Simulation summary

According to WC, Mg1 Se2 Zn1 (P3m1) has a hole eff. mass (directional harmonic avg.) of 0.365 m0, a polycrystalline shear modulus in the Voigt-Reuss-Hill approximation of 17.36 GPa, an E$_{Hill}$ of 46.99 GPa, an elastic constant C$_{11}$ of 78.54 GPa and an elastic constant C$_{12}$ of 43.28 GPa.

According to r2SCAN, C1 O1 Ru2 (R3m) (remark: doubtful: the gap is so narrow that the bands may be inverted) has a hole eff. mass (directional harmonic avg.) of 0.787 m0.

At the r2SCAN level, Cd2 Mg2 S1 Se2 Te1 (P1) shows a hole eff. mass (directional harmonic avg.) of 0.442 m0, a highest phonon frequency at q = 0 for the cell used in the calculation of 321.9 cm-1 and a MgCdSeTe–MgCdSeS mixing energy (Cc endmembers as reference) of 11.67 meV per atom.

At the r2SCAN-L level, Ag1 Cu1 Ga2 O4 (P-6m2) (remark: doubtful) shows a hole eff. mass (directional harmonic avg.) of 5.094 m0.

According to PBEsol, Cd2 Cs2 Li2 S1 Se3 (C2) has a hole eff. mass (directional harmonic avg.) of 0.560 m0, a polycrystalline shear modulus in the Voigt-Reuss-Hill approximation of 15.18 GPa, an E$_{Hill}$ of 37.93 GPa, a Poisson's ratio (Hill) of 0.249 and a longitudinal wave velocity of the polycrystalline aggregate of 3.079 km s⁻¹.

According to revTPSS, LiGePSe (R3m) (remark: doubtful: the gap is so narrow that the bands may be inverted) has a hole eff. mass (directional harmonic avg.) of 0.319 m0.

At the SCAN level, Mg4 S2 Se1 Te1 (P4mm) shows a hole eff. mass (directional harmonic avg.) of 0.444 m0.

According to TASK, Al1 In2 N4 Sc1 (P2/m) has a hole eff. mass (directional harmonic avg.) of 0.471 m0.

At the PBEsol level, Al1 Br6 Rb1 (P1) (remark: doubtful) shows a hole eff. mass (directional harmonic avg.) of 3.591 m0.

According to PBEsol, Ga4 N5 Y1 (I4/m) has a hole eff. mass (directional harmonic avg.) of 0.422 m0.

At the rSCAN level, Au2 Ba1 Se4 Sn1 (I222) shows a hole eff. mass (directional harmonic avg.) of 0.545 m0.

According to r2SCAN, As1 Br3 Cd1 Cl3 Rb1 (P1) (remark: doubtful) has a hole eff. mass (directional harmonic avg.) of 4.255 m0.

At the TASK level, In2 Mg2 Se5 (P-3m1) shows a hole eff. mass (directional harmonic avg.) of 0.814 m0.

At the r2SCAN level, Hg1 Mg3 S4 (R3m) shows a hole eff. mass (directional harmonic avg.) of 0.503 m0.

According to PBEsol, S2 Sr3 Te1 (P-3m1) has a hole eff. mass (directional harmonic avg.) of 0.482 m0, a polycrystalline shear modulus in the Voigt-Reuss-Hill approximation of 29.52 GPa, an E$_{Hill}$ of 73.02 GPa, an elastic constant C$_{11}$ of 82.66 GPa and an elastic constant C$_{12}$ of 24.19 GPa.

At the MS1 level, Y3InS6 (R3) shows a hole eff. mass (directional harmonic avg.) of 0.708 m0.

According to rMGGAC, P$_2$Se$_3$ (diphosphorus triselenide) (P-3m1) has a hole eff. mass (directional harmonic avg.) of 0.393 m0.

At the r2SCAN level, Ga2 S1 Se2 (Imm2) shows a hole eff. mass (directional harmonic avg.) of 1.117 m0.

According to LDA, Mg1 Pb2 Se3 (P-3m1) (under biaxial strain of +1.2% in the (0001) plane) has a hole eff. mass (directional harmonic avg.) of 0.146 m0, an energy relative to the unstrained structure of 2.042 meV per atom and an average in-plane stress (tensile positive) of 1.081 GPa.

According to r2SCAN, Ag2 Cs1 Rb1 S2 (P4mm) (remark: doubtful) has a hole eff. mass (directional harmonic avg.) of 0.926 m0.

According to LDA, Li1 Na1 O3 Sn1 (C2) has a hole eff. mass (directional harmonic avg.) of 2.317 m0.

At the vdW-DF3-opt1 level, Au1 S2 Sc1 (R-3m) shows a hole eff. mass (directional harmonic avg.) of 0.396 m0.

According to r2SCAN+SOC, Be1 Bi2 K4 (R-3m) has a hole eff. mass (directional harmonic avg.) of 1.250 m0.

At the SCAN level, Al1 C1 Li1 (F-43m) shows a hole eff. mass (directional harmonic avg.) of 0.420 m0.